| compound | space group | method | result |
|---|---|---|---|
| Cs3PSe4 | #62 | r2SCAN+rVV10 | nearest neighbours (P–Se) 2.20 Å; nearest neighbours (Cs–Se) 3.53 Å |
| lanthanum cobalt antimonide (La3Co3Sb) | #11 | DFT (r2SCAN) | nearest neighbours (Co–Co) 2.24 Å; nearest neighbours (La–Co) 2.78 Å; nearest neighbours (La–Sb) 3.38 Å |
| Ni3ZnGa3 intermetallic | #230 | DFT (r2SCAN) | nearest neighbours (Ni–Ga) 2.42 Å; nearest neighbours (Ni–Zn) 2.45 Å |
| lanthanum iron cobalt silicide (La2FeCo3Si4) | #115 | DFT (r2SCAN) | nearest neighbours (Co–Si) 2.30 Å; nearest neighbours (Fe–Si) 2.31 Å; nearest neighbours (La–Si) 3.18 Å |
| CdCu2CaBa2O6 | #123 | DFT (r2SCAN) | nearest neighbours (Cu–O) 1.93 Å; nearest neighbours (Cd–O) 1.96 Å; nearest neighbours (Ca–O) 2.48 Å; nearest neighbours (Ba–O) 2.72 Å |
| potassium strontium cerium fluoride (K2SrCeF8) | #119 | DFT (r2SCAN) | nearest neighbours (Ce–F) 2.29 Å; nearest neighbours (Sr–F) 2.52 Å; nearest neighbours (K–F) 2.63 Å |
| RhBaBN | #129 | DFT (r2SCAN) | nearest neighbours (B–N) 1.38 Å; nearest neighbours (Rh–B) 2.30 Å; nearest neighbours (Ba–N) 2.78 Å |
| Ti2TaAuC | P4/mmm | DFT (r2SCAN) | nearest neighbours (Ti–C) 2.08 Å; nearest neighbours (Ta–C) 2.13 Å; nearest neighbours (Ta–Au) 2.95 Å |